VCrRuGa [F-43m] | r2SCAN | total magnetic moment per atom 0.49 μB per atom
Li$_4$ZnMnO$_6$ [C2] | r2SCAN+U | total magnetic moment per atom 0.00 μB per atom
Sr$_3$Ce$_2$UAs$_6$ [C2/m] | r2SCAN+rVV10 | total magnetic moment per atom 0.00 μB per atom
RbUO3 [Pm-3m] | r2SCAN+U | total magnetic moment per atom 0.00 μB per atom
MnAu$_{14}$In [Amm2] | r2SCAN | total magnetic moment per atom 0.00 μB per atom
Sc2MnC2 [#12] | r2SCAN | total magnetic moment per atom 0.00 μB per atom
La$_5$In$_2$Ga [Pbam] | r2SCAN | total magnetic moment per atom 0.00 μB per atom
Zr3Mn2Ni [P4/mmm] | r2SCAN | total magnetic moment per atom 0.00 μB per atom
LaSc2Mg3 [P4/mmm] | r2SCAN | total magnetic moment per atom 0.00 μB per atom
Sc$_8$RuSn$_2$ [Immm] | r2SCAN | total magnetic moment per atom 0.43 μB per atom
Y$_5$Co$_2$Pt [I4/mcm] | r2SCAN | total magnetic moment per atom 0.00 μB per atom
VGa [P21/m] | r2SCAN | total magnetic moment per atom 0.00 μB per atom